First-principles data

a shorted capacitor of polar (Pca21) HfO2 (001) between Ti-ended TiN(111) electrodes, 8 cation planes thick, rock-salt TiN strained to fit the film, abrupt single-domain model, polarization counted from cubic fluorite, polarized from bottom to top, with one O moved from the film's outermost layer into the electrode at the bottom interface, one per 79 Å², neutral cell
functional: r2SCAN+rVV10
remark: not checked against measurements; an electrode reconstructed; the defect may be spread over several sites
Bader electron transfer ΔN (defect → bottom-electrode atoms): 0.02
electrons transferred from defect to top-electrode atoms (Bader): 0.08
AIM charge of the moved O: -1.45 e
depth of the moved O beyond the electrode's first metal plane: 1.11 Å